Simulation summary

| crystal | symmetry | case | method | result | measured |
|---|---|---|---|---|---|
| AuBaGa2Mg | Imm2, No. 44 | - | r²SCAN | ε_2^inter(0.5 eV) 34; ε_2^inter(0.75 eV) 28; ε_2^inter(1 eV) 28; ε_2^inter(1.25 eV) 24; ε_2^inter(1.5 eV) 21; ε_2^inter(2 eV) 31 | - |
| CdCl6RbRh | P312, No. 149 | - | r²SCAN+rVV10 | CBM effective mass 8.00 m_0 | - |
| CrCuGa2Rh4 | P4/mmm, No. 123 | - | r²SCAN | net magnetic moment μ 0.0 μB per atom | - |
| Na3SbSc2Te6 | C2/m, No. 12 | - | r²SCAN+rVV10 shifted to the HSE06 gap | refractive index n for 589 nm light polarised normal to (001) 3.18; refractive index along the b axis at 589 nm 4.29; refractive index n_a at 589 nm 4.32 | - |
| Pd3TaZn2 | P4/mmm, No. 123 | - | r²SCAN | theoretical band gap including spin-orbit coupling 0.00 eV | - |
| Cl6MnPb | R-3m, No. 166 | - | r²SCAN+U+rVV10 | CBM effective mass 1.70 m_0 | - |
| Al3CoV12 | Pmmm, No. 47 | - | r²SCAN | resistivity–mean free path product along the worst axis 19.2 ×10⁻¹⁶ Ω m² | - |
| MnSe2 | Cmce | - | r²SCAN+rVV10 | Mn magnetic moment 3.30 μ_B; Se magnetic moment -0.17 μ_B | MnSe2 (cubic, Pa-3): ordered moment = 5 μB (for Mn, 4.2 K) |
| C6H8AuN3 | C2/m | - | r²SCAN+rVV10 shifted to the HSE06 gap | theoretical absorption onset relative to the band gap 0.00 eV; direct absorption onset at α = 10 μm⁻¹ 2.51 eV; linear absorption coefficient (direct transitions, 589 nm) 0.00 per μm; ideal solar cell efficiency η (thickness L = 0.5 μm, direct absorption) 14.1 % | - |
| PbSF | Cmce | - | r²SCAN+rVV10 | main component V_zz of the EFG tensor at F -0.35 ×10²¹ V/m²; quadrupole asymmetry parameter for fluorine 0.08 | - |
| Ir4Y11Zn9 | Cmmm, No. 65 | 193Ir Mössbauer effect | r²SCAN | Ir isomer shift relative to Ir metal 2.14 mm/s | - |
| AuCu2Mg2Sc2Zn | P-4m2, No. 115 | - | r²SCAN | absorption cross section per unit volume of a small sphere in water from 400 to 700 nm 28 μm²/μm³; absorption cross section per unit volume of a small sphere in water from 700 to 1350 nm 4.6 μm²/μm³ | - |